| compound | space group | case | method | remark | segregation energy at the site closest to the fault plane (negative = bound) [eV] |
|---|---|---|---|---|---|
| AlRu | Pm3̄m | Sc substituting for Ru at the unstable stacking fault for [001] slip on the (110) plane | RPBE on r²SCAN geometries | not checked against measurements; the reference site may not be converged; the straight path's top, though a path that relaxes sideways is lower | -0.609 |